Computed values

* BaCa2ZnS4 (Cmcm): DFT-r2SCAN Ba 5p electron count per atom (filled states) 6.0, barium 5p band centre (filled states only, valence band top at zero) -12.15 eV, Zn 3d electron count per atom (filled states) 10, zinc 3d band centre (filled states only, valence band top at zero) -6.26 eV, S 3p electron count per atom (filled states) 5.4, sulfur 3p band centre (filled states only, valence band top at zero) -1.54 eV
* Sr3LaY3Te8 (R-3m, #166): r2SCAN+rVV10 Te 5p electron count per atom (filled states) 4.8, EF-referenced center of mass of the occupied Te 5p partial DOS -3.70 eV